{"compound": "HfSn3S5Se3", "space_group": "Pm", "system": "isolated sheet, 1L nanosheet", "method": "HISS", "ionization energy [eV]": 6.93}
{"compound": "(0 1 0) ordered PbS0.75Se0.25 surface", "space_group": "Pmmn", "system": "d_slab = 9.0 Å", "method": "r²SCAN", "E_surf [J m⁻²]": 0.28}
{"compound": "CsMg2Zn2As3", "space_group": "P-4m2", "system": "neutral As-on-Mg antisite, calculated in a cell of 32 atoms", "method": "r²SCAN", "cell spin magnetic moment [μB]": 0.987, "highest spin magnetic moment among all atomic sites [μB]": 0.281}
{"compound": "(0 1 0) MnFe3Co surface", "space_group": "Imm2", "system": "d_slab = 5.2 Å", "method": "r²SCAN", "work function φ [eV]": 4.79}
{"compound": "Rb4IrO4", "space_group": "C2/m", "system": "neutral Rb vacancy (4-fold site), 36-atom cell", "method": "r²SCAN", "average outward displacement of the defect's nearest neighbors [angstrom]": 0.134, "maximum host-atom displacement [angstrom]": 0.335}
{"compound": "(0 0 1) Pt2Cu surface", "space_group": "Pnma", "system": "d_slab = 4.1 Å", "method": "r²SCAN", "work function φ [eV]": 5.08}
{"compound": "ordered Sc3Ga0.25Al0.75", "space_group": "P4/mmm", "system": "neutral Al vacancy (site 2 of 2), 32-atom supercell, referenced to the pure elements", "method": "HSE06", "remark": "doubtful: it includes the strain energy of another functional's geometry", "E_f [eV]": 3.80}
{"compound": "(10-10) BaRh2In surface", "space_group": "R-3m", "system": "d_slab = 8.0 Å", "method": "r²SCAN", "mean density of states in a window of roughly ±0.2 eV centred on EF [states/eV per atom]": 0.574}
{"compound": "(10-10) La2PtAs2 surface", "space_group": "P6_3/mmc", "system": "d_slab = 11.3 Å", "method": "HSE06", "remark": "doubtful: it includes the strain energy of another functional's geometry", "E_surf [J m⁻²]": 1.35}
{"compound": "Sc5Bi4Se", "system": "(001) film, about 15 Å thick (on the ordered crystal's own axes), with As for the outermost Bi", "method": "LDA", "mean density of states in a window of roughly ±0.2 eV centred on EF [states/eV per atom]": 0.326}
{"compound": "Cd6SSe5", "space_group": "Cmmm", "method": "LDA", "mean density of states in a window of roughly ±0.4 eV centred on EF [states/eV per atom]": 0.368}
{"compound": "Rb2CdZn2O4", "space_group": "C2/m", "method": "r²SCAN", "me* [m₀]": 0.33}
{"compound": "Ti2NbP", "space_group": "Cmcm", "method": "r²SCAN", "Debye characteristic temperature from elastic data [K]": 524.5}
{"compound": "InO", "space_group": "I4/mmm", "system": "Pb substituting for In, 10% Pb", "method": "HSE06", "remark": "doubtful: the moment doesn't fit the electron count, so bands are partly filled on this k-mesh", "calculated widest band gap in the vicinity of the Fermi level [eV]": 0.596, "calculated occupied-unoccupied gap [eV]": 0.000, "cell spin magnetic moment [μB]": 0.750, "highest spin magnetic moment among all atomic sites [μB]": 0.221}
{"compound": "Ti2AlC MAX phase", "space_group": "P6_3/mmc", "system": "substitutional Mo impurity at the Al site, 1 out of 8", "method": "r²SCAN", "mean density of states in a window of roughly ±0.4 eV centred on EF [states/eV per atom]": 0.514}
{"compound": "Na2ScSbS4", "space_group": "P2/m", "method": "BLYP", "ΔEf [eV per atom]": -1.33}